First-principles data

At the r2SCAN+rVV10 level, orthorhombic Sn2BF7 in Pnma shows a shear modulus of 6 GPa and a Young's modulus of 17 GPa.
According to r²SCAN, MgO in R-3m has a shear modulus of 124 GPa and a Young's modulus of 298 GPa. In the lab, MgO (NaCl type, Fm-3m) shows a Young's modulus of 310 GPa (polycrystal). In the lab, MgO (periclase, Fm-3m) shows a shear modulus of 130 GPa (298 K).
According to r²SCAN, tetragonal ZnTbAsO in P4/nmm has a shear modulus of 41 GPa and a Young's modulus of 107 GPa.
According to r²SCAN, monoclinic BiCe3Ge4O16 in C2 has a shear modulus of 61 GPa and a Young's modulus of 164 GPa.
At the r²SCAN level, cubic molybdenum nitride (Mo6N7) in Fm-3m shows a shear modulus of 209 GPa and a Young's modulus of 522 GPa.
At the r²SCAN level, antiperovskite BiSr3N shows a shear modulus of 40 GPa and a Young's modulus of 94 GPa.
According to r²SCAN, cubic LuCo intermetallic in Pm-3m has a shear modulus of 62 GPa and a Young's modulus of 152 GPa.
At the r²SCAN level, tetragonal BeSiB2P4 in I-4 shows a shear modulus of 112 GPa and a Young's modulus of 261 GPa.
At the r2SCAN+rVV10 level, trigonal Ga2Th2KGe2N2 in P-3m1 shows a shear modulus of 16 GPa and a Young's modulus of 44 GPa.
At the PBEsol level, rhombohedral Ni3Be2 intermetallic in R-3m shows a shear modulus of 88 GPa and a Young's modulus of 230 GPa.
At the r²SCAN level, Y2ZnAl3 in Fmmm shows a shear modulus of 62 GPa and a Young's modulus of 146 GPa.
At the r²SCAN level, Ni7RhAs7Se8S in P1 shows a shear modulus of 60 GPa and a Young's modulus of 148 GPa.
At the r2SCAN+rVV10 level, rhombohedral lithium barium magnesium silicide (Li2BaMg2Si2) in R-3m shows a shear modulus of 35 GPa and a Young's modulus of 83 GPa.
According to r²SCAN, hexagonal Re3Ir4 intermetallic in P63/m has a shear modulus of 225 GPa and a Young's modulus of 568 GPa.
According to r²SCAN, tetragonal rubidium monouranate in I4/mmm has a shear modulus of 27 GPa and a Young's modulus of 70 GPa.
According to r²SCAN, tetragonal MgLaNF2 in P4/mmm has a shear modulus of 76 GPa and a Young's modulus of 188 GPa.
According to r2SCAN+rVV10, monoclinic aluminum rhodium sulfide (AlRh2S4) in C2/m has a shear modulus of 66 GPa and a Young's modulus of 170 GPa.
According to r²SCAN, rhombohedral Lu2CuAl3 intermetallic in R-3m has a shear modulus of 64 GPa and a Young's modulus of 157 GPa.
At the r²SCAN level, LiAsTeO6 in P312 shows a shear modulus of 41 GPa and a Young's modulus of 105 GPa.
According to r²SCAN, orthorhombic barium calcium palladium silicide (BaCaPd4Si4) in Pmma has a shear modulus of 37 GPa and a Young's modulus of 97 GPa.
According to r²SCAN, orthorhombic ErZn2 intermetallic in Imma has a shear modulus of 49 GPa and a Young's modulus of 121 GPa.
According to r²SCAN, tetragonal lead hafnium oxide (Pb2HfO6) in P42/mnm has a shear modulus of 71 GPa and a Young's modulus of 187 GPa.
At the r2SCAN+rVV10 level, Rb3ScBr6 in P21/c shows a shear modulus of 8 GPa and a Young's modulus of 22 GPa.
According to r2SCAN+rVV10, BaLa5Te8 in I-4 has a shear modulus of 26 GPa and a Young's modulus of 67 GPa.
At the r2SCAN+rVV10 level, LaInSeS2 in Pnma shows a shear modulus of 19 GPa and a Young's modulus of 53 GPa.
According to r2SCAN+U, monoclinic lutetium bismuth oxide (LuBi3O6) in P21/m has a shear modulus of 16 GPa and a Young's modulus of 42 GPa.
According to r2SCAN+U+rVV10, FeReO5 in C2/c has a shear modulus of 17 GPa and a Young's modulus of 43 GPa.
At the r2SCAN+D4 level, rhombohedral GaSiTe in R-3m shows a shear modulus of 20 GPa and a Young's modulus of 51 GPa.
According to r2SCAN+rVV10, GdAgMg8Hg22Te32 in Cm has a shear modulus of 12 GPa and a Young's modulus of 33 GPa.
At the r²SCAN level, orthorhombic Ta17SbN30 in Amm2 shows a shear modulus of 106 GPa and a Young's modulus of 279 GPa.
At the r²SCAN level, CdZn4Be3Se8 in P1 shows a shear modulus of 33 GPa and a Young's modulus of 86 GPa.
At the r²SCAN level, orthorhombic platinum copper arsenide (Pt6Cu5As) in Immm shows a shear modulus of 60 GPa and a Young's modulus of 163 GPa.